Computed values

According to r2SCAN with spin–orbit coupling, ordered Cd0.75Zn0.25Br2 (R-3m, rhombohedral) has a valence spin splitting of 0.00 meV, a valence spin splitting coefficient α of 0.00 eV Å, a conduction spin splitting of 0.00 meV and a conduction spin splitting coefficient α of 0.00 eV Å.